{"compound": "Ba₂ScAlSe₅", "space_group": "Cmc2₁", "method": "r2SCAN+rVV10 shifted to the HSE06 gap", "real part of the refractive index for E ∥ a at 589 nm": 2.61, "b-axis refractive index at 589 nm": 2.55, "index of refraction along c at a wavelength of 589 nm": 2.53}
{"compound": "Cs3PaU2As6", "space_group": "C2/m", "method": "r2SCAN+rVV10 shifted to the HSE06 gap", "refractive index at 589 nm in a direction 4° from the a axis": 3.41, "b-axis refractive index at 589 nm": 3.39, "refractive index at 589 nm nearly normal to the ab plane": 3.19}